Computed values

| Crystal | Case | Functional | Remark | Result |
|---|---|---|---|---|
| O vacancy with added H near the HfO2/GaN(0001) interface | 0.8 Å into the amorphous HfO2 from interface 1, the Ga face, (0001), of GaN against HfO2 | r²SCAN | one site in one model; includes a wider rearrangement of the stack; a lower structure may be missing; the passivant doesn't stay bonded at the defect; not checked against measurements | energy required to remove the H atom to a free neutral atom at fixed defect charge +2 2.49 eV; energy released on binding a free H atom when E_F lies at the top of the GaN valence band 3.89 eV |
| V_O–H complex near the m-HfO2(001)/a-SiO2 interface | 0.7 Å into the monoclinic HfO2 from interface 1 | HISS | one site in one model; not checked against measurements | energy required to remove the H atom to a free neutral atom at fixed defect charge +1 3.78 eV |
| In on Si's site with added H near the interface of pseudomorphic Si0.75Ge0.25 on Si(001) | 3.4 Å into the Si0.75Ge0.25 from interface 1 | r²SCAN | one site in one model; not checked against measurements | energy released on binding a free H atom when E_F lies at the top of the Si0.75Ge0.25 valence band 2.03 eV; hydrogen binding energy referenced to the isolated atom (Fermi energy at the center of the Si0.75Ge0.25 bandgap, positive if favorable) 1.75 eV; binding energy with respect to free atomic hydrogen for a Fermi level at the Si0.75Ge0.25 conduction-band edge (positive means favourable) 1.46 eV |
| S on Si's site with added H near the interface of Si3N4 on Si(001) | 3.3 Å into the Si from interface 1 | HISS | one site in one model; includes a wider rearrangement of the stack; not checked against measurements | energy required to remove the H atom to a free neutral atom at fixed defect charge 0 3.35 eV; E_b vs. free H atom (E_F = E_C of Si, positive if bound) 3.50 eV |
| Zn on Ga's site with added H near the interface of Al2O3 on cation-terminated In0.5Ga0.5As(001) | 3.4 Å into the In0.5Ga0.5As from interface 1, the upper cation-terminated (001) face of In0.5Ga0.5As against Al2O3 | HISS | one site in one model; not checked against measurements | energy released on binding a free H atom when E_F lies at the top of the In0.5Ga0.5As valence band 2.56 eV; hydrogen binding energy referenced to the isolated atom (Fermi energy at the center of the In0.5Ga0.5As bandgap, positive if favorable) 2.14 eV; binding energy with respect to free atomic hydrogen for a Fermi level at the In0.5Ga0.5As conduction-band edge (positive means favourable) 1.72 eV |
| O on N's site with added H near the interface of Si3N4 on the polar faces of Al0.25Ga0.75N | 4.1 Å into the Al0.25Ga0.75N from interface 1, the metal face, (0001), of Al0.25Ga0.75N against Si3N4 | HISS | one site in one model; the passivant doesn't stay bonded at the defect; its depth differs with its charge; not checked against measurements | energy released on binding a free H atom when E_F lies at the top of the Al0.25Ga0.75N valence band 3.20 eV; hydrogen binding energy referenced to the isolated atom (Fermi energy at the center of the Al0.25Ga0.75N bandgap, positive if favorable) 0.89 eV |
| N_O with added H near the a-Al2O3/a-In3GaZn2O8 interface | 6.9 Å into the amorphous In3GaZn2O8 from interface 1 | HSE | one site in one model; includes a wider rearrangement of the stack; an unsure charge correction; its depth differs with its charge; not checked against measurements | energy required to remove the H atom to a free neutral atom at fixed defect charge +5 3.95 eV; binding energy with respect to atomic H (positive = exothermic binding) at E_F = E_V of amorphous In3GaZn2O8 5.55 eV; E_b(H) at E_F = midgap of a-In3GaZn2O8 (vs. free H atom, E_b > 0 means bound) 4.42 eV |
| Cu_Ga with added H near the a-SiO2/a-InGaZnO4 interface | 2.8 Å into the amorphous InGaZnO4 from interface 1 | HSE | one site in one model; includes a wider rearrangement of the stack; not checked against measurements | energy required to remove the H atom to a free neutral atom at fixed defect charge -1 2.78 eV; E_b(H) at E_F = midgap of a-InGaZnO4 (vs. free H atom, E_b > 0 means bound) 4.39 eV; binding energy E_b referenced to an isolated H atom, positive for a bound state, for the Fermi level at the conduction band minimum of amorphous InGaZnO4 3.08 eV |
| O dangling bond (backed by one Si) with added H near the interface of amorphous SiO2 on monolayer MoS2 | 0.5 Å into the amorphous SiO2 from interface 1 | r2SCAN+rVV10 | one site in one model; includes a wider rearrangement of the stack; a lower structure may be missing; the same calculation in HSE06 missed its lab check | energy required to remove the H atom to a free neutral atom at fixed defect charge 0 4.86 eV; atomic H binding energy (positive if bound), E_F at the VBM of single-layer MoS2 4.06 eV |
| C_O with added H near the a-Al2O3/a-InGaZn4O7 interface | 1.9 Å into the amorphous InGaZn4O7 from interface 1 | HSE | one site in one model; includes a wider rearrangement of the stack; an unsure charge correction; the passivant doesn't stay bonded at the defect; not checked against measurements | binding energy with respect to atomic H (positive = exothermic binding) at E_F = E_V of amorphous InGaZn4O7 4.89 eV; E_b(H) at E_F = midgap of a-InGaZn4O7 (vs. free H atom, E_b > 0 means bound) 3.65 eV |
| a Ga vacancy with added H near the interface of SiO2 on the polar faces of GaN | 3.3 Å into the GaN from interface 1, the Ga face, (0001), of GaN against SiO2 | HSE | one site in one model; the defect moves or rebonds away from this site; an unsure charge correction; not checked against measurements | energy required to remove the H atom to a free neutral atom at fixed defect charge +4 4.42 eV; energy released on binding a free H atom when E_F lies at the top of the GaN valence band 4.21 eV |
| Si vacancy decorated with H near the interface of a SiO2 overlayer on the polar faces of 4H-SiC | 0.7 Å into the 4H-SiC from interface 1, the Si face, (0001), of 4H-SiC against SiO2 | r²SCAN | one site in one model; not checked against measurements | energy required to remove the H atom to a free neutral atom at fixed defect charge -2 4.24 eV; energy required to remove the H atom to a free neutral atom at fixed defect charge -3 4.36 eV; binding energy relative to an isolated H atom with the Fermi level at the conduction band minimum of 4H-SiC (positive = bound) 4.36 eV |
| C_O with added H near the a-HfO2/a-In2O3 interface | 2.3 Å into the amorphous In2O3 from interface 1 | r²SCAN | one site in one model; includes a wider rearrangement of the stack; not checked against measurements | energy required to remove the H atom to a free neutral atom at fixed defect charge +4 1.82 eV |
| C_O with added H near the a-HfO2/a-InGaZn4O7 interface | 6.2 Å into the amorphous InGaZn4O7 from interface 1 | HSE | one site in one model; includes a wider rearrangement of the stack; an unsure charge correction; not checked against measurements | energy required to remove the H atom to a free neutral atom at fixed defect charge +5 3.61 eV; energy required to remove the H atom to a free neutral atom at fixed defect charge +4 0.59 eV; binding energy with respect to atomic H (positive = exothermic binding) at E_F = E_V of amorphous InGaZn4O7 5.12 eV; E_b(H) at E_F = midgap of a-InGaZn4O7 (vs. free H atom, E_b > 0 means bound) 3.88 eV; binding energy E_b referenced to an isolated H atom, positive for a bound state, for the Fermi level at the conduction band minimum of amorphous InGaZn4O7 2.64 eV |
| O dangling bond (backed by one Al) with added H near the interface of amorphous Al2O3 on monolayer MoS2 | 0.3 Å into the amorphous Al2O3 from interface 2 | HISS | one site in one model; includes a wider rearrangement of the stack; the carrier is trapped on other atoms nearby; a lower structure may be missing; a form with H as a separate proton is probably lower; not checked against measurements | energy required to remove the H atom to a free neutral atom at fixed defect charge 0 4.93 eV |
| a Ge dangling bond (backed by three O) with added H near the interface of GeO2 on Ge(111) | 5.9 Å into the amorphous GeO2 from interface 2 | HSE | one site in one model; a lower structure may be missing; not checked against measurements | energy required to remove the H atom to a free neutral atom at fixed defect charge 0 3.62 eV; E_b vs. free H atom (E_F = E_C of Ge, positive if bound) 3.45 eV |
| V_Ga-H complex near the interface of Al2SiO5 on GaN(0001) | 3.5 Å into the GaN from interface 1, the Ga face, (0001), of GaN against Al2SiO5 | r²SCAN | one site in one model; not checked against measurements | energy required to remove the H atom to a free neutral atom at fixed defect charge 0 4.77 eV; energy required to remove the H atom to a free neutral atom at fixed defect charge -1 4.95 eV; energy required to remove the H atom to a free neutral atom at fixed defect charge -2 4.96 eV; binding energy with respect to free atomic hydrogen for a Fermi level at the GaN conduction-band edge (positive means favourable) 4.52 eV |
| C on Ga's site with added H near the interface of Al2O3 on GaN(0001) | 1.3 Å into the GaN from interface 1, the Ga face, (0001), of GaN against Al2O3 | HISS | one site in one model; the passivant doesn't stay bonded at the defect; its depth differs with its charge; not checked against measurements | energy released on binding a free H atom when E_F lies at the top of the GaN valence band 5.36 eV; hydrogen binding energy referenced to the isolated atom (Fermi energy at the center of the GaN bandgap, positive if favorable) 3.33 eV |
| oxygen dangling bond (two aluminum neighbors) with added hydrogen close to the interface of amorphous Al2O3 on single-layer WSe2 | 1.3 Å into the amorphous Al2O3 from interface 1 | HISS | one site in one model; a lower structure may be missing; not checked against measurements | atomic H binding energy (positive if bound), E_F at the VBM of single-layer WSe2 4.21 eV; passivation energy relative to a free H atom (positive for binding), mid-gap Fermi level of monolayer WSe2 3.30 eV; E_b relative to an isolated H atom (positive if bound), E_F at the conduction-band minimum of monolayer WSe2 2.39 eV |
| substitutional B on the Si site with added H near the Si4O5N2/Si(001) interface | 1.1 Å into the Si from interface 1 | HISS | one site in one model; not checked against measurements | energy required to remove the H atom to a free neutral atom at fixed defect charge 0 3.54 eV; H binding energy with respect to the isolated atom, Fermi energy at the valence-band edge of Si (positive if binding is favourable) 2.58 eV; binding energy E_b with respect to a free H atom (E_F at Si mid-gap, E_b > 0 if bound) 3.28 eV; E_b vs. free H atom (E_F = E_C of Si, positive if bound) 2.93 eV |
| interfacial N dangling bond backed by three Ga, with H added, in Si3N4 on the polar faces of GaN | 1.0 Å into the GaN from interface 2, the N face, (000-1), of GaN against Si3N4 | HISS | one site in one model; a lower structure may be missing; not checked against measurements | energy required to remove the H atom to a free neutral atom at fixed defect charge 0 4.88 eV; energy released on binding a free H atom when E_F lies at the top of the GaN valence band 4.88 eV; hydrogen binding energy referenced to the isolated atom (Fermi energy at the center of the GaN bandgap, positive if favorable) 4.62 eV; binding energy with respect to free atomic hydrogen for a Fermi level at the GaN conduction-band edge (positive means favourable) 2.59 eV |
| Sn on Zn's site with added H near the interface of amorphous Al2O3 on ZnO(11-20) | 2.3 Å into the ZnO from interface 1 | HISS | one site in one model; not checked against measurements | energy required to remove the H atom to a free neutral atom at fixed defect charge +2 1.15 eV; energy required to remove the H atom to a free neutral atom at fixed defect charge +1 2.33 eV; energy released on binding a free H atom when E_F lies at the top of the ZnO valence band 4.71 eV; hydrogen binding energy referenced to the isolated atom (Fermi energy at the center of the ZnO bandgap, positive if favorable) 2.99 eV; binding energy with respect to free atomic hydrogen for a Fermi level at the ZnO conduction-band edge (positive means favourable) 1.92 eV |
| N_O with added H near the a-Al2O3/a-InGaZnO4 interface | 0.6 Å into the amorphous InGaZnO4 from interface 2 | r²SCAN | one site in one model; not checked against measurements | energy required to remove the H atom to a free neutral atom at fixed defect charge 0 4.44 eV; binding energy E_b referenced to an isolated H atom, positive for a bound state, for the Fermi level at the conduction band minimum of amorphous InGaZnO4 4.44 eV |
| C_O with added H near the a-HfO2/a-In3GaZn2O8 interface | 0.5 Å into the amorphous In3GaZn2O8 from interface 1 | HSE | one site in one model; not checked against measurements | energy required to remove the H atom to a free neutral atom at fixed defect charge -1 4.12 eV |